## W3RuN4 (P-3m1)
hybrid DFT (HSE06) results
formation energy: -0.02 eV per atom

## CsSrBr3 (Pnma)
DFT (r2SCAN) results
formation energy: -2.40 eV per atom

## SrRuIrS6 (P312)
hybrid DFT (HSE06) results
formation energy: -0.56 eV per atom

## PtAg3Zn4 (P4/mmm)
hybrid DFT (HSE06) results
remark: doubtful: it includes the strain energy of another functional's geometry
formation energy: -0.22 eV per atom

## SrAlInSnO6 (R3)
DFT (r2SCAN) results
formation energy: -2.43 eV per atom

## Al4BSb5 (Imm2)
vdW-DF-cx results
remark: doubtful: it includes the strain energy of another functional's geometry
formation energy: 0.05 eV per atom

## BaPb2MgO (P4/mmm)
DFT (r2SCAN) results
formation energy: -0.76 eV per atom

## Li4HF3 (Pm-3m)
DFT (PBEsol) results
formation energy: -2.32 eV per atom

## Rh7Al (Fm-3m)
PET-MAD-S 1.6 (machine-learned potential) results
formation energy: -0.28 eV per atom

## YScO3 (Imma)
DFT (r2SCAN) results
formation energy: -3.80 eV per atom

## SrPd2Al3 (P6/mmm)
DFT-LDA results
formation energy: -0.72 eV per atom

## TiZrSnC (P-6m2)
r²SCAN+SOC results
formation energy: -0.84 eV per atom

## LiCuHgSiS4 (I-4)
hybrid DFT (HSE06) results
formation energy: -0.75 eV per atom

## YAgAs (P63/mmc)
MACE-MPA-0 (machine-learned potential) results
formation energy: -0.68 eV per atom

## PtNi3Ge2Si2 (Amm2)
hybrid DFT (HSE06) results
remark: doubtful: it includes the strain energy of another functional's geometry
formation energy: -0.39 eV per atom

## Ni2Ge3O8 (C2/m)
SOGGA results
formation energy: -1.36 eV per atom